First-principles data

| Crystal | Symmetry | Method | Result |
|---|---|---|---|
| orthorhombic calcium zirconate | Pnma, No. 62 | the study of doping limits (r2SCAN, against HSE06's band edges) | EF − EV at the p-type doping limit 1.75 eV; n-type pinning energy below the CBM 0.23 eV |
| CaSnTeO6 | P312 | the study of doping limits (r2SCAN, against HSE06's band edges) | EF − EV at the p-type doping limit 2.07 eV; n-type pinning energy below the CBM 0.23 eV |
| orthorhombic Zr₃WN₆ | Iba2, No. 45 | the study of doping limits (r2SCAN, against HSE06's band edges) | EF − EV at the p-type doping limit 1.43 eV; n-type pinning energy below the CBM 0.97 eV; max(n-type doping limit below CBM, p-type doping limit above VBM) 1.43 eV |
| triclinic Cu₂ZnGeTe₂S₂ | P1, No. 1 | the study of doping limits (r2SCAN, against HSE06's band edges) | EF − EV at the p-type doping limit 0.00 eV; n-type pinning energy below the CBM 0.73 eV |
| ferroelectric perovskite cadmium titanate | Pna2₁, No. 33 | the study of doping limits (r2SCAN, against HSE06's band edges) | EF − EV at the p-type doping limit 1.54 eV; n-type pinning energy below the CBM 0.63 eV |
| tetragonal CuHg₂InSe₄ | I4̄2m, No. 121 | the study of doping limits (r2SCAN, against HSE06's band edges) | EF − EV at the p-type doping limit 0.26 eV; n-type pinning energy below the CBM -0.577 eV |
| monoclinic Pb₄SBr₆ | Cm, No. 8 | the study of doping limits (r2SCAN+rVV10, against HSE06's band edges) | EF − EV at the p-type doping limit 1.54 eV; n-type pinning energy below the CBM 0.83 eV |
| monoclinic Sc₂GeTe₄ | C2/m, No. 12 | the study of doping limits (r2SCAN, against HSE06's band edges) | EF − EV at the p-type doping limit 0.61 eV; n-type pinning energy below the CBM 1.03 eV |